Computed values

With LDA, we obtain for Sc2S2Se in Immm a hole effective mass (harmonic mean over directions) of 0.293 m0, a Hill shear modulus of 38.99 GPa, a Young's modulus (Voigt–Reuss–Hill average) of 96.96 GPa, a Poisson's ratio from the Hill-averaged bulk and shear moduli of 0.243 and a v_L (polycrystal) of 5.614 km s⁻¹. With PBEsol, we obtain for Sr2AgAs in R-3m a hole effective mass (harmonic mean over directions) of 0.265 m0, a Hill shear modulus of 15.21 GPa, a Young's modulus (Voigt–Reuss–Hill average) of 38.45 GPa, a C11 of 56.95 GPa and a C12 of 17.71 GPa.